Calculated properties

Calculations on an O atom (of a hydroxyl; neighbours In at 2.14 Å (which has 5 O), In at 2.16 Å (5 O), Zn at 2.26 Å (5 O); H at 0.984 Å; 0.98 Å from the defect) at interstitial H (charge +1; as a hydroxyl; nearest metals In at 2.6 Å, Zn at 2.6 Å, Ga at 2.7 Å, In at 2.8 Å and Zn at 2.8 Å) in amorphous InGaZnO4 of low density (5.24 g/cm³) (1 eV broadening, energy scale calibrated to ZnO's measured peak) with LAK with a full core hole on r²SCAN geometries (remark: such values missed their lab check; a learned potential made the glass) yield an oxygen K-edge photoabsorption onset (defined by σ reaching 0.25 Mb) of 533.63 eV, a center of gravity of the O K-edge absorption from 528 to 548 eV of 539.26 eV, a 1st peak energy in O K-XANES (of 2 peaks) of 535.4 eV and an E_peak (O K-edge XAS, 2nd of 2 peaks) of 538.6 eV. Calculations on the reaction BH3* + Cl* → BH2* + HCl* on Cu(111) with harmonic transition-state theory on optB88-vdW//rev-vdW-DF2 (remark: the same calculation in rev-vdW-DF2 missed its lab check on barriers) yield a log10 of the site-normalized forward rate constant in s⁻¹ at unit coverages, 200 °C of -2.7, a log10 of the site-normalized forward rate constant in s⁻¹ at unit coverages, 300 °C of 0.2, a log10 of the site-normalized forward rate constant in s⁻¹ at unit coverages, 400 °C of 2.2 and a log10 of the reverse rate constant in s⁻¹ at 300 °C, per site at unit coverages of 11.0. Calculations on diffusion of the Pd_Ti-V_Ti complex in C54 TiSi2 (path: the lowest for long-range travel) with RPBE (remark: not checked against measurements) yield a migration barrier E_m of 4.03 eV. With transition-state theory on ωB97M-V//r²SCAN+rVV10, we obtain for the reaction GeH4(g) + H* → GeH3* + H2(g) (exchange with a surface group; the molecule's Ge atom gives one of its own H atoms to the leaving group, and takes the surface's) at a surface Si atom on Si0.5Ge0.5(001)-2×1 with H surface coverage, in-plane lattice constant fixed to that of Si (ε = −2.0%) (cell cross-section 2.36 nm² parallel to the surface) (remark: not checked against measurements; a lower path may exist; one random arrangement of the alloy) a common logarithm of the barrier-crossing frequency per free site, in s⁻¹, from the gas at 1 Torr and 400 °C of -10.0, a common logarithm of the barrier-crossing frequency per free site, in s⁻¹, from the gas at 1 Torr and 600 °C of -6.5, a common logarithm of the barrier-crossing frequency per free site, in s⁻¹, from the gas at 1 Torr and 800 °C of -4.3, a common logarithm of the barrier-crossing frequency per free site, in s⁻¹, from the gas at 1 Torr and 1000 °C of -2.7, a base-10 logarithm of the rate constant (s⁻¹) at 400 °C, with the adsorbed state as the initial state of -2.8 and a base-10 logarithm of the rate constant (s⁻¹) at 600 °C, with the adsorbed state as the initial state of 1.0. Calculations on a C atom (in C2H5; bonded to 3 H and C) of reacted ZnEt2 (split into C2H5Zn (on Ir) and C2H5 (on Ir)) on bare Ir(111) (coverage 0.98 per nm²) with r²SCAN+rVV10 (remark: other products may be lower) yield a bond distance R(C–H) of 1.10 Å, a length of the C–C bond of 1.51 Å and a height z (z = 0 at the top heavy atom of the adsorbate-free surface) of 2.9 Å. With PBEsol on r²SCAN geometries, we obtain for one impact of a neutral 35 eV Ar atom on bare Si(100), with buckled dimers (p(2×2)) (incident along the normal, on a line that passes 1.79 Å from Si at the top and 0.84 Å from Si 1.4 Å below the top, slab at 0 K, at the moment of the greatest force on the projectile) (remark: not checked against measurements; one trajectory, not a mean) a potential energy with respect to the substrate at rest and the projectile at infinite separation of 10.89 eV. With rev-vdW-DF2//r²SCAN+rVV10, we obtain for the reaction Hf(NEtMe)4 → Hf(NEtMe)3* + NEtMe* (Hf(NEtMe)4 = tetrakis(ethylmethylamido)hafnium) on pristine amorphous HfO2 (cell footprint 1.19 nm²) (remark: r2SCAN+rVV10 missed its lab check on barriers; crowded by its periodic images; one patch of a glass that a learned potential made; the adsorbed molecule has a nearly broken bond) an activation barrier from the adsorbed state of 0.32 eV. With r²SCAN with HSE06 band edges, we obtain for fluorine at an interstitial site in zinc-blende AlP (space group F-43m, #216) (chemical potentials referenced to the elemental phases) (remark: a lower state may be missing; not checked against measurements) a defect formation energy E^f for a mid-gap Fermi level of -2.49 eV and a ground-state defect charge for E_F − E_V = E_g/2 of -1 e.